First-principles data

La2Ru4IrB4 (Fmmm, orthorhombic) by r²SCAN -> color coordinate L* 72, a* (CIELAB colour) 0.00, CIE 1976 b* coordinate -1, C*ab 1
Y6C4Te (Cmcm, orthorhombic) by r²SCAN -> color coordinate L* 65, a* (CIELAB colour) 3, CIE 1976 b* coordinate 3, C*ab 4